Cs2SnBrI3 (Immm) / PBEsol / theoretical electronic band gap 0.82 eV